Computed values

The (100) surface of SrAg5Se4 (space group Immm) (6.3 Å film) was studied in DFT (PBEsol), where its specific surface energy equals 0.50 J/m2.
Within r2SCAN meta-GGA, the (10-11) facet of rhombohedral In<sub>3</sub>Se<sub>2</sub> (space group #166) (10.5 Å thick layer) is found to have a specific surface energy of 0.45 J/m2.
cubic V<sub>6</sub>PdSb (space group #200) was studied in PBEsol+DMFT, where its largest persistent d-electron local moment in the paramagnet equals 0.436 μ_B and its largest instantaneous d-electron local moment equals 1.952 μ_B.
The point defect Ba<sub>Rb</sub> (10-fold site) in rhombohedral ordered Rb<sub>2</sub>S<sub>0.5</sub>Se<sub>0.5</sub> (space group #166) (1/16 substitution) was studied in r2SCAN meta-GGA (remark: doubtful: the moment doesn't fit the electron count, so bands are partly filled on this k-mesh), where its calculated maximum gap around the Fermi energy equals 1.953 eV and its calculated ε(lowest unoccupied) − ε(highest occupied) equals 0.000 eV.
The point defect Cu<sub>Cr</sub> in trigonal Ta<sub>2</sub>CrC<sub>3</sub> (space group #164) (1/8 substitution) was studied in SevenNet-0 (machine-learned potential), where its substitutional energy equals 2.46 eV.
monoclinic Bi<sub>6</sub>Se<sub>2</sub>S<sub>4</sub>Te<sub>3</sub> (space group #8) was studied in rev-vdW-DF2, where its m<sub>e</sub>* equals 0.14 mₑ.
A (110) film of Ta3Cr (about 9 Å thick, with Mo for the outermost Cr) was studied in HSE06 hybrid DFT, where its calculated energy band gap equals 0.00 eV.
tetragonal Hf<sub>2</sub>Pt<sub>2</sub>GaBi (space group #122) was studied in DFT (PBEsol), where its formation enthalpy equals -0.81 eV atom⁻¹.
A slab cut parallel to the (311) plane of purple plague (approx. thickness 13 Å, Sn instead of the outermost Al) was studied in DFT (PBEsol), where its avg. NN distance r<sub>NN</sub> equals 2.582 Å, its distance between the outermost atomic planes equals 12.27 Å and its shortest interatomic distance between a substituted site and the remainder of the film equals 2.761 Å.
A neutral Ni-on-As antisite (site 2 of 3) in Ca2Pd3NiAs4 (space group P-4m2) (30-atom cell, from the pure elements) was studied in DFT (PBEsol), where its defect formation enthalpy ΔH<sub>f</sub> equals 0.83 eV.
Within DFT (PBEsol), the (100) facet of tetragonal IrPt<sub>3</sub> (space group #129) (4.1 Å thick layer) is found to have a density of states within about 0.2 eV of the Fermi energy of 2.200 states/eV per atom.
Within rMS-RPBEl, the (10-11) facet of rhombohedral Y<sub>4</sub>Ir<sub>2</sub>Pd (space group #166) (8.2 Å thick layer) (remark: doubtful: it includes the strain energy of another functional's geometry) is found to have a specific surface energy of 1.32 J/m2.
Within r2SCAN meta-GGA, a neutral Cd vacancy (next to 2 S and 2 Te) in CdHgSTe (space group Pm) (24-atom cell, from the pure elements) is found to have a defect formation enthalpy ΔH<sub>f</sub> of 2.91 eV.
Within rev-vdW-DF2, Ga2Se5 (space group C2/m) is found to have a m<sub>e</sub>* of 0.18 mₑ.
A neutral vanadium antisite on the platinum site (site 2 of 3) in orthorhombic VPt<sub>5</sub>Ni<sub>6</sub> (space group #71) (supercell size: 36 atoms, reference: pure elements) was studied in DFT (PBEsol), where its defect formation enthalpy ΔH<sub>f</sub> equals -1.18 eV.
The point defect S<sub>N</sub> (next to 6 Ti) in triclinic Ti<sub>5</sub>Hf<sub>2</sub>C<sub>2</sub>N<sub>5</sub> (space group #2) (1/10 substitution) was studied in r2SCAN meta-GGA, where its density of states within about 0.4 eV of the Fermi energy equals 0.333 states/eV per atom.
Within HSE06 hybrid DFT, the (11-20) facet of trigonal InSn<sub>2</sub>Te<sub>3</sub> (space group #164) (4.4 Å thick layer) is found to have a density of states within about 0.2 eV of the Fermi energy of 0.339 states/eV per atom.
Within r²SCAN+SOC, the point defect In<sub>Sn</sub> in hexagonal CaLaPt<sub>4</sub>Sn<sub>2</sub> (space group #187) (1/8 substitution) is found to have a substitutional energy of 0.02 eV.
The (11-20) facet of trigonal PdNiAuIn<sub>2</sub> (space group #156) (6.5 Å thick layer) was studied in HISS, where its density of states within about 0.2 eV of the Fermi energy equals 0.366 states/eV per atom.
D022 titanium trialuminide (space group #139) was studied in vdW-DF3-opt1, where its density of states within about 0.4 eV of the Fermi energy equals 0.462 states/eV per atom.
Within DFT-LDA, the (010) facet of orthorhombic WIrO<sub>4</sub> (space group #65) (6.7 Å thick layer) is found to have a density of states within about 0.2 eV of the Fermi energy of 0.824 states/eV per atom.
The (11-20) facet of trigonal CsMnInCl<sub>6</sub> (space group #149) (13.1 Å thick layer) was studied in optB88-vdW, where its IP equals 6.01 eV.
Within r²SCAN+rVV10, the point defect Ge<sub>Ga</sub> in D03 Fe<sub>3</sub>Ga (1/8 substitution) is found to have a density of states within about 0.4 eV of the Fermi energy of 0.751 states/eV per atom, a spin polarisation near the Fermi level of -54.62 %, a total spin magnetic moment of the cell of 60.19 μ_B and a highest spin magnetic moment among all atomic sites of 2.669 μ_B.
tetragonal Pt<sub>8</sub>Al (space group #139) was studied in PET-OMat-S (machine-learned potential), where its Hill shear modulus equals 55.27 GPa, its Young's modulus (Voigt–Reuss–Hill average) equals 153.6 GPa, its second-order elastic constant C<sub>11</sub> equals 318.1 GPa, its second-order elastic constant C<sub>12</sub> equals 163.3 GPa, its second-order elastic constant C<sub>13</sub> equals 211.7 GPa and its second-order elastic constant C<sub>33</sub> equals 269.2 GPa.